Calculated properties

N(CH3)2 adsorbate on Si-terminated Mo3Si(110) bearing 11.8 O atoms nm⁻², lateral cell area: 1.35 nm² by rev-vdW-DF2 (remark: the surface itself rearranges; the layer has a lower arrangement that the search missed) -> minimum bond length from adsorbed-species nitrogen to surface silicon 1.70 Å, longest C–H bond in the adsorbed species 1.10 Å, C–N bond distance in the adsorbate 1.46 Å